First-principles data

the gas-phase dissociative ionization e⁻ + SnO(OH)2 → SnO(OH) + OH⁺ + 2 e⁻
functional: PBE0-D3(BJ)//ωB97X-D3(BJ)
remark: not checked against measurements
thermochemical threshold energy at 0 K: 15.74 eV

ZrAl [Cmcm], interstitial Al
functional: RPBE + transition-state theory with r²SCAN vibrations
remark: the same calculation in r2SCAN missed its lab check on diffusion in compounds
log10 of the defect's own diffusion coefficient in cm²/s at 300 °C (along c): -12.1

SiO2/Si0.75Ge0.25(001) with the substrate at its relaxed lattice constant, O atom (bonded to 2 Si at 1.62 Å with an angle of 142°; 5.5 Å into the amorphous SiO2 from the interface) in a stack
functional: r²SCAN ΔSCF on HSE06 geometries
remark: atoms' shifts narrowly missed their lab check; one small model of the interface; the alloy is an ordered stand-in
core-level O 1s binding-energy shift (relative to the mean line inside the amorphous SiO2): 0.09 eV

reaction MoH2(cyclo[CCHCHCHCH])(Cp)* → MoH2(Cp)* + cyclo[CCHCHCHCH]* on Mo(111)
functional: RPBE//rev-vdW-DF2
activation barrier from the adsorbed reactant: 0.47 eV

gas-phase reaction Zr(NMe2)4(NHMe2) → Zr(NMe2)4 + HNMe2
functional: r²SCAN-D4//PBE0-D3(BJ)
remark: not checked against measurements
bond dissociation enthalpy at 298 K: 53.5 kJ/mol

bare Ru(0001), reaction Ru(EtCp)2 → C14H17Ru* + H* (by C-H scission; Ru(EtCp)2 = bis(ethylcyclopentadienyl)ruthenium) at a full inhibitor layer of 2,2,6,6-tetramethyl-3,5-heptanedione (enol) (bound by Hthd → C11H19O2* + ½ H2; 1.9 per nm²), 1.57 nm² cell
functional: rev-vdW-DF2//r²SCAN+rVV10
remark: not checked against measurements; an unconfirmed saddle
transition-state energy (relative to the separated reactants): 1.33 eV
activation barrier (from the adsorbed state): 1.89 eV
shift of the transition-state energy by the inhibitor (inhibited less uninhibited surface, each at its best site): 3.17 eV

methylated a-SiO2 representing SiOCH, with surface densities of 2.8 nm⁻² for Si-CH3 and 1.4 nm⁻² for OH, reaction [CHO2]* + Ru(tmm)(CO)3 → [CHO2]Ru(tmm)(CO)2* + CO (Ru(tmm)(CO)3 = tricarbonyl(trimethylenemethane)ruthenium) at a full inhibitor layer of HCOOH (bound by HCOOH + OH* → CHO2* + H2O; 1.4 per nm²), cell footprint 1.45 nm², gas pressure set to 10 Pa
functional: transition-state theory on optB88-vdW//r²SCAN+rVV10
remark: not checked against measurements; an unconfirmed saddle; one patch of a glass that a learned potential made; the slab may have a lower form; with estimated vibrations
log10 of the rate constant of the reaction from the adsorbed state in s⁻¹ (250 °C): -4.4

extra S atom on the surface of free-standing puckered monolayer GeS
functional: HSE
remark: the defect holds the carrier little better than the perfect sheet does; the same atoms are lower as another defect; such values missed their lab check
transition level above valence band (-1/-2): 2.63 eV
transition level below conduction band (-1/-2): -0.17 eV
transition level relative to the vacuum level (-1/-2): -2.96 eV

ditungsten nitride [I41/amd, #141], random substitution of nitrogen by oxygen, c = 3.1/100 per lattice site, or 9% relative to N sites only
functional: GGA-PBEsol
shortest distance from O to the nearest O: 3.18 Å
shortest distance from O to the nearest N: 2.70 Å
shortest distance from O to the nearest W: 2.08 Å
shortest distance from N to the nearest N: 2.77 Å
shortest distance from N to the nearest W: 2.00 Å
shortest distance from W to the nearest W: 2.65 Å

amorphous multicomponent oxide with In, Ga and Zn cations in a mole ratio of 2:1:1, O atom (of a hydroxyl; neighbours In at 2.27 Å (which has 6 O), In at 2.27 Å (5 O), In at 2.40 Å (5 O); H at 0.987 Å; 0.99 Å from the defect) at an O vacancy holding two H (charge +2; as one H on metal and a hydroxyl; the missing O was bonded to 3 In; nearest metals In at 1.9 Å, In at 2.1 Å, In at 2.3 Å, In at 3.1 Å and Ga at 3.3 Å)
functional: LAK on r²SCAN geometries
remark: such values missed their lab check; a learned potential made the glass; the sign means little, as η is near 1
quadrupole coupling C_Q of ¹⁷O: -5.23 MHz
field-gradient asymmetry η: 0.78

MoH2Cp2 adsorbed on Mo/N-terminated β-Mo2N(001)
functional: optB88-vdW//rev-vdW-DF2
remark: the same calculation in rev-vdW-DF2 missed its lab check
adsorption energy (negative if bound): -3.81 eV
formation energy (against Mo(s), CH4(g) and H2(g)): 7.97 eV

indium(III) arsenide, N atom occupying an As lattice site, with 1 × 10²⁰ cm⁻³ of charge-neutral defects
functional: PBEsol (partly with r²SCAN force constants) + T-matrix and Boltzmann transport
remark: the same calculation in r2SCAN missed its lab check; the host's gap nearly or wholly closes in this functional
mean phonon-defect scattering rate from the mass change alone (0.5 THz): 0.020 ns⁻¹
mean phonon-defect scattering rate from the mass change alone (1 THz): 0.47 ns⁻¹
mean phonon-defect scattering rate from the mass change alone (1.5 THz): 6.9 ns⁻¹
mean phonon-defect scattering rate from the mass change alone (2 THz): 8.9 ns⁻¹

bare β-Si3N4(0001), gain peak (mostly the symmetric C-H stretch of CH3 bonded to N) in the infrared difference spectrum (after less before, reacting groups only, field normal to the surface, 20 cm-1 line width) of the step Hf(NEtMe)4 → Hf(NEtMe)3* + NEtMe*, 1.5 nm² cell
functional: r²SCAN+rVV10
remark: not checked against measurements; the product may have lower forms
infrared intensity gained (per cell, as that of one line of the same height): 39 km/mol

beta-gallia, Pb atom occupying a Ga lattice site, charge-state-specific ground-state geometry
functional: DD-r²SCAN
remark: not checked against measurements
lowest principal value of the elastic dipole (positive if it expands the crystal) (charge -1, Fermi level at the valence band top): 20.9 eV
middle principal value of the elastic dipole (positive if it expands the crystal) (charge -1, Fermi level at the valence band top): 22.5 eV
highest principal value of the elastic dipole (positive if it expands the crystal) (charge -1, Fermi level at the valence band top): 28.8 eV

the aqueous equilibrium [Ga(H2O)6]³⁺ + C3H5O3⁻ ⇌ [Ga(C3H5O3)(H2O)4]²⁺ + 2 H2O, ligand, in any protonation state: L-lactate
functional: ωB97M-V/SMD//B3LYP-D4 with no outer waters
remark: this method missed its lab check; the method's mean absolute error on like measurements is 8.1 log units
log10 of the binding constant at 25 °C: 12.9
standard Gibbs energy of reaction at 25 °C: -73.6 kJ/mol

gas-phase dissociative ionization e⁻ + AlMe → Al + CH3⁺ + 2 e⁻
functional: PBE0-D3(BJ)//ωB97X-D3(BJ)
remark: not checked against measurements
thermochemical threshold energy at 0 K: 12.93 eV

amorphous In-Ga-Zn oxide (In:Ga:Zn = 1:4:1), Zn atom (bonded to 4 O; 3.84 Å from the defect) at an O vacancy holding one H (charge -1; as H on metal; the missing O was bonded to 1 In and 2 Ga; nearest metals Ga at 1.5 Å, In at 1.6 Å, Ga at 2.3 Å, Ga at 3.3 Å and Zn at 3.6 Å)
functional: r²SCAN
remark: such values missed their lab check; a learned potential made the glass; metals trap two of the electrons, and in HSE06 such forms are almost never as stable as charge +1
quadrupole coupling C_Q of ⁶⁷Zn: 29.3 MHz
field-gradient asymmetry η: 0.73

tungsten disilicide [I4/mmm, #139], freestanding 2.27-nm-thick (110)-oriented thin film, [1-1-1] transport, 10 ML slab, 300 K
functional: PBEsol + non-self-consistent spin-orbit coupling on rescaled r²SCAN geometries
remark: not checked against measurements
ballistic conductance per width: 8.10 G₀/nm
ballistic conductance per cross-sectional area: 0.277 ×10¹⁵ S/m²
ratio to the bulk's ballistic conductance per area: 1.69
ratio to the bulk's conductivity (at the same constant relaxation time): 0.796

gaseous BMeEt, name: ethyl(methyl)boron
functional: binary-encounter-Bethe (BEB) theory on Hartree-Fock orbitals with an ωB97M-V threshold
remark: not checked against measurements
total electron-impact ionization cross section at 50 eV: 10.2 Å²
total electron-impact ionization cross section at 70 eV: 10.8 Å²
total electron-impact ionization cross section at 100 eV: 10.4 Å²
total electron-impact ionization cross section at 200 eV: 8.07 Å²
total electron-impact ionization cross section at 500 eV: 4.66 Å²
total electron-impact ionization cross section at 1000 eV: 2.81 Å²

amorphous Ga-Zn oxide (Ga:Zn = 5:1), O atom (bonded to 3 Ga and 1 Zn at 1.83 to 2.24 Å), defect-free, quenched sample 1
functional: r²SCAN
remark: such values missed their lab check; a learned potential made the glass; the sign means little, as η is near 1
quadrupole coupling C_Q of ¹⁷O: 4.03 MHz
field-gradient asymmetry η: 0.99

amorphous InGaO_x (In/Ga = 3/1), O atom (bonded to 3 In and 1 Ga; 2.69 Å from the defect) at an O vacancy holding one H (charge +1; as H on metal; the missing O was bonded to 1 In and 2 Ga; nearest metals Ga at 1.8 Å, Ga at 2.2 Å, In at 2.3 Å, In at 3.2 Å and Ga at 3.2 Å)
functional: HSE06 on r²SCAN geometries
remark: such values missed their lab check; a learned potential made the glass
quadrupole coupling C_Q of ¹⁷O: -3.05 MHz

CH3NH2 adsorbed on Si-terminated CoSi2(111)
functional: rev-vdW-DF2
remark: this method missed its lab check on binding energies
harmonic free energy of adsorption at 10 Pa (200 °C): 0.09 eV
harmonic free energy of adsorption at 10 Pa (300 °C): 0.34 eV
harmonic free energy of adsorption at 10 Pa (400 °C): 0.58 eV

[HfF3(OH)2(H2O)]⁻ in aqueous solution, singlet with an octahedral ligand arrangement
functional: B3LYP-D4/C-PCM with no outer waters
O-H bond length of the most positive H: 0.971 Å
zero-point energy: 137.5 kJ/mol
coordination number of Hf: 6

amorphous-phase InGaZnO4, O atom (neighbours In at 2.11 Å (which has 5 O), In at 2.12 Å (5 O), In at 2.13 Å (5 O); 2.77 Å from the defect) at an O vacancy holding one H (charge +1; as H on metal; the missing O was bonded to 1 In, 1 Ga and 1 Zn; nearest metals Ga at 2.0 Å, Zn at 2.0 Å, In at 2.5 Å, Zn at 3.2 Å and In at 3.4 Å)
functional: r²SCAN
remark: not checked against measurements; a learned potential made the glass; without the cell's charged background, about 0.2 eV higher per unit of positive charge; with the core hole its sign may differ
initial-state O 1s binding-energy shift (relative to its element's mean in the defect-free film): 0.18 eV
initial-state O 1s binding-energy shift (relative to the same atom without the defect): 0.57 eV